Na6PBi (space group P-6m2, #187), +1.5% isotropic strain within the (0001) plane; PET-OMAD-S (machine-learned potential); energy relative to the unstrained structure: 2.055 meV per atom; avg. in-plane stress (+ = tension): 0.782 GPa
MgZn3O4 (space group P-4m2), +1.5% uniaxial strain along [110]; r2SCAN+rVV10; energy relative to the unstrained structure: 0.491 meV per atom; applied uniaxial stress (σ > 0 for tension): 0.930 GPa